hydroxylated α-cristobalite SiO<sub>2</sub>(101) (single silanols, 4.9 OH/nm²), band of the rock of CH3 bonded to Si (mixed with the antisymmetric Si-C stretch of CH3 bonded to Si; motion of the slab's own bonds; the 3rd highest in wavenumber of 3 such; 2 modes per cell) at the reacting site before the step O-SiMe3* + ZrCp(NMe2)3 → O-Zr(C5H5)(NMe2)2* + SiMe3(NMe2) (earlier: SiMe3(NMe2) binds at O-H and loses NMe2 as HNMe2), 1.6 nm² supercell
functional: DFT (PBEsol)
remark: such values missed their lab check in r2SCAN+rVV10; less sure, as it couples to atoms that were held
intensity-weighted mean harmonic frequency: 641 cm⁻¹